Q: What does DFT-HSE06 give for PdNi2P [Cmcm] (remark: doubtful: it includes the strain energy of another functional's geometry)?
A: The energy of formation is -0.57 eV per atom.

Task: estimate the DFT-PBEsol result for YFe2BSi [I4mm] (remark: doubtful: it relaxed to a cell whose proportions differ from the given one's by over 8%).
Answer: energy of formation -0.57 eV per atom

Task: estimate the DFT-HSE06 result for Ni5Ge [C2/m] (remark: doubtful: it includes the strain energy of another functional's geometry).
Answer: energy of formation -0.19 eV per atom

Task: estimate the PBEsol+D3 result for Zn3SnSi2O9 [C2] (remark: doubtful: it includes the strain energy of another functional's geometry).
Answer: energy of formation -1.96 eV per atom

Q: What does rVV10 give for Sn2PbTeO4Br2 [Amm2] (remark: doubtful: it includes the strain energy of another functional's geometry)?
A: The energy of formation is -1.30 eV per atom.

Q: What does r2SCAN+SOC give for LaPdSn2 [Cmcm] (remark: doubtful: it includes the strain energy of another functional's geometry)?
A: The energy of formation is -0.85 eV per atom.

Task: estimate the DFT-HSE06 result for Rb2AsOF5 [I4mm].
Answer: energy of formation -2.43 eV per atom

Q: What does DFT (LDA) give for α-As2Te3 [C2/m] (remark: doubtful: it includes the strain energy of another functional's geometry)?
A: The energy of formation is 0.00 eV per atom.
In experiments on it, the formation enthalpy is -9 kcal/mol, or -0.078 eV/atom (298 K).

Task: estimate the DFT (LDA) result for Zn3V2O8 (trizinc divanadate) [Cmce] (remark: doubtful: it includes the strain energy of another functional's geometry).
Answer: energy of formation -2.23 eV per atom

Task: estimate the DFT (LDA) result for Mg2Sc2Ir4B [I4/mmm] (remark: doubtful: it includes the strain energy of another functional's geometry).
Answer: energy of formation -0.67 eV per atom

Task: estimate the PET-OMAD-S (machine-learned potential) result for Cu2ZnSiSe4 (copper zinc silicon selenide) [P1].
Answer: energy of formation -0.38 eV per atom

Task: estimate the PET-OMat-S (machine-learned potential) result for Li2MgZnN2 [R3m].
Answer: energy of formation -0.51 eV per atom

Task: estimate the r2SCAN-L result for Hf2TaS3Se3 [R3] (remark: doubtful: it includes the strain energy of another functional's geometry).
Answer: energy of formation -1.39 eV per atom

Q: What does r2SCAN+D3(BJ) give for Sc2BiSbTe6 [Cm]?
A: The energy of formation is -0.81 eV per atom.

Q: What does WC give for Co2Ni3 [C2/m] (remark: doubtful: it includes the strain energy of another functional's geometry)?
A: The energy of formation is 0.00 eV per atom.

Task: estimate the DFT-r2SCAN result for TiMn2S6 [C2/m] (remark: doubtful: it includes the strain energy of another functional's geometry).
Answer: energy of formation -1.04 eV per atom